Q: What does r2SCAN meta-GGA give for Y2AuS (yttrium gold sulfide) (Cmcm, no. 63)?
A: The magnetic moment is 0.00 μB per atom.